According to hybrid DFT (HSE06), Co substituting for Cu (next to 8 In and 2 Ni) in NiAgCu2In8 in C222 (1 in 6) has an electronic density of states near the Fermi level (within about 0.4 eV) of 0.336 states/eV per atom.
At the BEEF-vdW level, the In<sub>Mn</sub> defect in Co<sub>2</sub>MnSn in Fm-3m (1 in 8) shows an electronic density of states near the Fermi level (within about 0.4 eV) of 0.485 states/eV per atom, a spin polarization near the Fermi level of 32.03 %, a net spin magnetisation per cell of 36.46 μB and a largest local magnetic moment (spin contribution) of 3.262 μB.
At the PET-OMat-S (machine-learned potential) level, the (001) facet of CeLiSn<sub>2</sub> in Cmcm (6.8 Å film) shows a specific surface energy of 0.50 J/m².
At the r²SCAN+SOC level, the neutral Al<sub>i</sub> defect in Al<sub>6</sub>IrLa in P4/mmm (32-atom cell, from the pure elements) shows a formation energy of 0.55 eV.
At the DFT (PBEsol) level, AlAuCa in P4/nmm shows a cell volume per atom of 21.7 Å³/atom.
According to r²SCAN+D3(BJ), the neutral v<sub>Ta</sub> defect in S<sub>4</sub>TaW in R3m (24-atom cell) has an electronic density of states near the Fermi level (within about 0.4 eV) of 0.280 states/eV per atom.
According to hybrid DFT (HSE06), a film, in (100) orientation, of Hf<sub>2</sub>Mg<sub>3</sub>N<sub>6</sub>Ti (about 13 Å thick (on the ordered crystal's own axes)) has a valence band maximum below the vacuum level of 4.46 eV.
According to hybrid DFT (HSE06), the (10-10) facet of Al<sub>6</sub>Au<sub>3</sub>Sr<sub>2</sub> in P-62m (13.7 Å film) (remark: doubtful) has an electronic density of states near the Fermi level (within about 0.2 eV) of 0.359 states/eV per atom.